Computed values

gaseous BeI2, name: beryllium diiodide by G0W0@ωB97X-D3(BJ)//ωB97X-D3(BJ) (remark: not checked against measurements) -> EB of occupied level 2 (numbered from the HOMO, degenerate levels grouped) 10.8 eV, EB of occupied level 3 (numbered from the HOMO, degenerate levels grouped) 11.9 eV, EB of occupied level 4 (numbered from the HOMO, degenerate levels grouped) 12.8 eV, EB of occupied level 5 (numbered from the HOMO, degenerate levels grouped) 21.4 eV
cubic yttrium oxide (Ia3̄), Ge_{Y} defect, 6-fold O-coordinated Y site, mean distance 2.28 Å, total magnetic moment 0 μB for q = -1 and 1 μB for q = -2, metastable configuration for q = -1 by r2SCAN (remark: one vibration describes it poorly; from an extrapolated curve; such values missed their lab check) -> Huang-Rhys parameter for charge state -2, from the relaxed geometry of charge state -1 66